Simulation summary

r2SCAN+SOC gives Al3AsTe3 in Cm (remark: The undoped crystal's own electrons and holes change the coefficient by 10 μV/K or more up to 10¹⁹ per cm³ at 900 K, and the second set's often at heavier doping and lower temperature too. Those values hang on the gap, and on giving electrons and holes the same relaxation time. r2SCAN usually makes a gap too narrow. HSE06 gives these bands a gap of 1.13 eV) an intrinsic carrier conc. (T = 600 K) of 3.1e+16 cm⁻³ and an intrinsic carrier conc. (T = 900 K) of 8.6e+17 cm⁻³.
r2SCAN predicts that AlB2-type ScB2 has a frequency of the strongest Raman-active phonon of 759 1/cm.